Simulation summary

When GeSiO4 in I41md (+3% biaxial strain in the (001) plane) is calculated with DFT-r2SCAN, the energy relative to the unstrained cell is 19.59 meV/atom and the mean in-plane stress, positive in tension is 11.22 GPa.

We ran DFT-PBEsol on magnesium gallium oxide in Pnma, orthorhombic (sheared by +3.38% between the [100] and [010] axes) and found that its energy relative to the unstrained cell is 1.858 meV/atom and its shear stress is 1.852 GPa.

We ran PET-OMat-S (machine-learned potential) on BaCoH6Na in F-43m, cubic (sheared by +2.25% between the [110] and [001] axes) and found that its energy relative to the unstrained cell is 0.168 meV/atom and its shear stress is 0.218 GPa.

We ran DFT-PBEsol on AgBaSe3Y in Cmcm, orthorhombic (under biaxial strain of +2% in the (001) plane, other dimensions fixed) and found that its energy relative to the unstrained cell is 6.875 meV/atom and its mean in-plane stress, positive in tension is 2.195 GPa.